Simulation summary

a single Ti adatom at a close-packed step of W(110)
functional: transition-state theory on PBEsol with r2SCAN+rVV10's prefactor
remark: the same calculation in r2SCAN+rVV10 missed its lab check on barriers
Γ_edge per path for hops along the step foot at 25 °C: 400 s⁻¹
Γ_edge per path for hops along the step foot at 100 °C: 40000 s⁻¹
Γ_edge per path for hops along the step foot at 250 °C: 7.4e+06 s⁻¹
Γ_edge per path for hops along the step foot at 400 °C: 1.3e+08 s⁻¹

the reaction Hf(CH3O)(MeCp)(CH3)* → Hf(CH3O)(CH3)* + (MeCp)* on Hf/N-terminated HfN(100)
functional: rev-vdW-DF2
remark: this method missed its lab check
activation barrier relative to the adsorbed reactant: 1.49 eV

gold dialuminide (AuAl2) (space group Fm-3m, #225), unsupported 2.9-nm-thick nanosheet with (100) faces, made, 19-atomic-layer slab, Al termination on both surfaces, 300 K, current ∥ [011]
functional: PBEsol on rescaled r2SCAN geometries
remark: not checked against measurements
Sharvin conductance per width GSh/W at a Fermi-level offset of -0.2 eV: 27.2 G₀/nm
Sharvin conductance per width GSh/W at a Fermi-level offset of -0.1 eV: 27.1 G₀/nm
Sharvin conductance per width GSh/W at a Fermi-level offset of +0.1 eV: 27.6 G₀/nm
Sharvin conductance per width GSh/W at a Fermi-level offset of +0.2 eV: 24.3 G₀/nm

HfI4 + SiHCl3 → Hf(SiCl3)I3 + HI (silylation, gas phase)
functional: PBE0-D3(BJ)//ωB97X-D3(BJ)
remark: not checked against measurements; the saddle lies below the separated products
singlet TS enthalpy relative to isolated reactants (T = 298 K): 162.1 kJ mol⁻¹

6-coordinate surface site on α-AlF3(01-12), reaction Al* + 3 F* + HCl(g) → Al vacancy + AlF2Cl(g) + HF(g) at a top Al atom (originally bonded to 6 F), periodic surface cell, 1.92 nm² in area
functional: r2SCAN+rVV10
remark: this method missed its lab check on which materials etch
total reaction energy per atom removed: 5.97 eV

indium on the hafnium site near the interface of a-HfO2 on a-In2O3, 2.2 Å deep in the a-HfO2 layer measured from interface 1, bonded to 6 O
functional: r2SCAN
remark: one site in one model; shallow levels aren't counted
most stable defect charge state with the Fermi energy at the amorphous In2O3 valence-band edge: 1 e
charge state of lowest formation energy at the conduction band minimum of amorphous In2O3: -1 e

the reaction MoO2Cl2* → MoO2Cl* + Cl* on Si-terminated Mo3Si(110) precovered with 7.4 CH3 per nm², 1.35 nm² cell
functional: harmonic transition-state theory on rev-vdW-DF2
remark: this method missed its lab check on clean surfaces' barriers; the surface itself rearranges; the layer rearranges into a higher form than its reference, and a lower one may exist; the layer has a lower arrangement that the search missed; the saddle has no imaginary mode on a rigid slab; may be too fast, as any rise to the separated fragments isn't counted
200 °C forward rate constant, log10(k/s⁻¹): 4.4
300 °C forward rate constant, log10(k/s⁻¹): 5.9
400 °C forward rate constant, log10(k/s⁻¹): 6.9

gas-phase dissociative ionization e⁻ + Ru(CO)2(tBu-dad) → Ru(CO)2 + tBu-dad⁺ + 2 e⁻, tBu-dad: 1,4-di-tert-butyl-1,4-diazabutadiene
functional: ωB97M-V//ωB97X-D3(BJ)
remark: not checked against measurements; a ground state's spin is unsure
thermodynamic threshold (T = 0 K): 11.10 eV

magnesium monoxide (MgO) (space group Fm-3m, #225), Fe-on-Mg substitution (Fe(Mg)), spin state with total moment 5 μB for defect charge +1 and 4 μB for defect charge 0
functional: HSE06
remark: such values missed their lab check
photoluminescence linewidth at 0 K for recombination of a valence-band hole with the defect in charge state 0: 0.72 eV

clean (111) surface of rhodium, W atom (bonded to 5 Cl, and to 3 Rh of the surface) of intact adsorbed WCl5, areal coverage of 1.01 per square nanometer
functional: r2SCAN on r2SCAN+rVV10 geometries
remark: includes a rearrangement of the slab; may be in another magnetic state; at best metastable, as a reacted form is lower
net Bader charge of the tungsten atom in the ground state: 1.78 e
net Bader charge of the core-ionized tungsten atom, core-hole charge included: 1.31 e
Bader electrons gained by the adsorbate upon core-hole creation (overestimates the charge transfer): 1.26

amorphous In-Ga-Zn oxide (In:Ga:Zn = 2:3:1), In atom (bonded to 5 O; 3.14 Å from the defect) at an O vacancy holding two H (charge 0; as two H on metals; the missing O was bonded to 2 In and 1 Ga; nearest metals Ga at 1.8 Å, In at 2.1 Å, In at 2.5 Å, Ga at 3.0 Å and Zn at 3.0 Å)
functional: r2SCAN
remark: not checked against measurements; a learned potential made the glass; with the core hole its sign may differ
In 1s binding energy shift in the initial-state approximation, relative to the In mean in the pristine film: 0.02 eV
initial-state In 1s core-level shift (CLS) from the same atom's binding energy in the pristine structure: -0.16 eV

gaseous Rh(N(CH3)2)F5
functional: ωB97M-V//ωB97X-D3(BJ)
remark: spin-contaminated
energy of the quartet relative to the doublet: 20.3 kJ/mol

elemental silicon-I, defect pair of vanadium at an interstitial site and a substitutional Au dopant, charge 0, spin 1, about C3v symmetry, nucleus: V with 9 Si at 2.46 to 2.75 Å and 1 Au at 2.58 Å, part of the defect and with the most spin
functional: HSE06
integrated spin magnetization in the atom's Voronoi volume: 2.335 electrons
net s-electron spin within the atom's projector augmented-wave sphere: 0.017 electrons
l = 1 component of the spin population in the atom's PAW sphere: 0.019 electrons
integrated d spin density inside the atomic PAW sphere: 2.138 electrons

Ga-N bond breaking by HF(aq) plus H3O⁺(aq) in GaN modeled as a GaCl2(H2O)-NHGa(OH)2(H2O) cluster, microsolvated by 3 additional H2O, c(preassociated etchant) = 1 mol/L, entering ligand first adds to the metal center
functional: LC-ωPBE-D3(BJ)/SMD//B3LYP-D4
remark: this method missed its lab check; includes the metal's uptake of water; the metal may hold too few waters; forms with a further bridge, which can be much lower, were left out
free energy of the pre-reaction complex with respect to the isolated reactants at 25 °C: -33.0 kJ mol⁻¹
first transition-state free energy referenced to the reactants at infinite separation (gallium–fluorine bond formation, 25 °C): -14.5 kJ mol⁻¹
ΔG(separated reactants → intermediate) at 25 °C, with the bond still intact and a new ligand other than water on the metal: -35.3 kJ mol⁻¹
ΔG_TS2 relative to the free reactants (Ga-N breaking, T = 25 °C): 34.6 kJ mol⁻¹
relative free energy of the product complex (PC) at 25 °C, with the sum of the isolated reactants set to zero: -57.2 kJ mol⁻¹

amorphous InGaZnO_x (In/Ga/Zn molar ratio 4/1/1), O atom (bonded to 1 In, 1 Ga and 1 Zn; 3.29 Å from the defect) at an O vacancy holding two H (charge +2; as one H on metal and a hydroxyl; the missing O was bonded to 3 In and 1 Zn; nearest metals In at 2.1 Å, In at 2.3 Å, Zn at 2.3 Å, In at 2.6 Å and Ga at 3.3 Å)
functional: r2SCAN
remark: such values missed their lab check; a learned potential made the glass
oxygen-17 quadrupolar coupling C_Q: 5.89 MHz
quadrupolar asymmetry: 0.34

bixbyite In2O3 (space group Ia-3), interstitial Si, charge +4, no free-carrier scattering, 1e20 defects/cm³
functional: r2SCAN + T-matrix and Boltzmann transport
remark: this method missed its lab check on dopants that give free carriers; the defect's scattering is probably a little low
average phonon-defect relaxation rate 1/τ at 0.5 THz, force-constant change only: 0.31 ns⁻¹
average phonon-defect relaxation rate 1/τ at 1 THz, force-constant change only: 6.4 ns⁻¹
average phonon-defect relaxation rate 1/τ at 1.5 THz, force-constant change only: 48 ns⁻¹
average phonon-defect relaxation rate 1/τ at 2 THz, force-constant change only: 110 ns⁻¹
average phonon-defect relaxation rate 1/τ at 3 THz, force-constant change only: 180 ns⁻¹
average phonon-defect relaxation rate 1/τ at 4 THz, force-constant change only: 160 ns⁻¹

β-trisilicon tetranitride, Ag-on-Si substitution (Ag(Si)), charge +1, spin 2, about Cs symmetry, nucleus: Si with 4 N at 1.69 to 1.74 Å, 3.6 Å from the atom with the most spin, mean of 2 alike
functional: HSE06
remark: the ground state is unsure; the isotropic part lacks core polarization
²⁹Si principal hyperfine coupling constant (smallest in magnitude): 5.25 MHz
²⁹Si principal hyperfine coupling constant (intermediate in magnitude): 5.65 MHz
²⁹Si A-tensor eigenvalue of greatest magnitude: 6.18 MHz

CNH2 on the θ-CuAl2(101) surface terminated by Al and Cu
functional: RPBE//rev-vdW-DF2
remark: the same calculation in rev-vdW-DF2 missed its lab check
reaction energy to form it from the gases CH4, NH3 and H2: 2.89 eV

SiH3CH3 adsorbed on Co/Si-terminated CoSi(100) precovered with 20.5 Co per nm², 1.17 nm² cell
functional: optB88-vdW//rev-vdW-DF2
remark: the same calculation in rev-vdW-DF2 missed its lab check on clean surfaces; a pose with a barely broken bond is lower; an adsorbed state may be short-lived; it may split as it lands
adsorption energy (negative values indicate binding): -1.71 eV

the reaction AlH3(N(CH3)3)* → AlH3* + N(CH3)3* on Al-terminated γ-TiAl(110) precovered with 3.7 N(CH3)2 per nm², 1.37 nm² cell
functional: harmonic transition-state theory on rev-vdW-DF2
remark: this method missed its lab check on clean surfaces' barriers; the layer rearranges into a higher form than its reference, and a lower one may exist; an adsorbed state may be short-lived; the barrier may be far too high, as the path may not begin at the reactant's lowest pose; the barrier may be far too high, as the top wasn't joined to the reactant; no saddle, as the path falls straight to the products; may be too fast, as any rise to the separated fragments isn't counted
200 °C forward rate constant, log10(k/s⁻¹): 6.4
300 °C forward rate constant, log10(k/s⁻¹): 7.5
400 °C forward rate constant, log10(k/s⁻¹): 8.2

SiH(NMe2)3 adsorbed on bare In0.5Ga0.5As(110), not dissociated, surface concentration 0.69E14 cm-2
functional: RPBE-D3//r2SCAN+rVV10
remark: the same calculation in r2SCAN+rVV10 missed its lab check; the alloy is an ordered stand-in
E_ads (negative for stable adsorption): -0.81 eV

gaseous Hf(C2H5)2Cl2
functional: ωB97X-D3(BJ)
μ: 1.97 D

argutite (germanium(IV) oxide), Au-on-Ge substitution (Au(Ge)), net charge +1 e
functional: r2SCAN
average Bader charge of 6 O atoms 2.0 Å from the defect center: -1.07 e
average Bader charge of 2 Ge atoms 2.9 Å from the defect center: 2.60 e
average Bader charge of 4 O atoms 3.3 Å from the defect center: -1.29 e
average Bader charge of 3 O atoms 3.5 Å from the defect center: -1.29 e
net atomic charge from Bader analysis for one Ge atom 3.5 Å from the center of the defect: 2.59 e
average Bader charge of 2 O atoms 5.2 Å from the defect center: -1.29 e

monoclinic ZrO2 (space group P21/c), Nb on Zr's site next to Sc on Zr's site, charge +1, spin 1/2, about C1 symmetry, nucleus: Zr with 7 O at 2.04 to 2.27 Å, 2.18 Å from the atom with the most spin
functional: PBEsol on HSE06 geometries
remark: a lower, rearranged state exists
integrated spin magnetization in the atom's Voronoi volume: -0.011 electrons